DFT results

| Crystal | Space group | Method | Result |
|---|---|---|---|
| C24H37AuCl4O10 | P-1 | r²SCAN+rVV10 | calculated direct band gap with SOC 0.54 eV |
| HfOsGe | P-62m | r2SCAN | ρλ along the worst axis 39.8 ×10⁻¹⁶ Ω m² |
| CuFeCrO4 | P4122 | r²SCAN+U | net spin moment 0.14 μ_B/atom |
| HgBeTe2 | Cm | r²SCAN+rVV10 | ratio of bulk modulus to shear modulus 2.14; longitudinal sound velocity 3.45 km s⁻¹; shear sound velocity 1.85 km s⁻¹; average elastic wave velocity v_m 2.06 km s⁻¹; Debye temperature θ_D 203 K; minimum lattice contribution to the thermal conductivity 0.43 W/(m·K) |